formula & symmetry & system & theory & calculated optical absorption edge minus bandgap [eV] & spread in the absorption edge across light polarizations [eV] & linear absorption coefficient at a wavelength of 589 nm [per μm] & maximum theoretical power conversion efficiency (PCE) of a solar absorber layer 500 nm thick [%] & refractive index at a wavelength of 589 nm & Δn at 589 nm \\
\hline
orthorhombic beryllium carbonate & Ama2 & gap: HSE06, wavelength: 589, thickness: 500 & an independent-particle absorption spectrum (r2SCAN, shifted to HSE06's gap) & 0.24 & 0.37 & 0.00 & 0.0 & 1.56 & 0.144 \\